Simulation summary

Crystal & Space group & Functional & Remark & Mixing energy relative to InGaN2 and YGaN2 in the P3m1 structure [meV atom⁻¹] \\
\hline
YIn2Ga3N6 & P31m & DFT-r2SCAN & doubtful: it includes the strain energy of another functional's geometry & -4.341 \\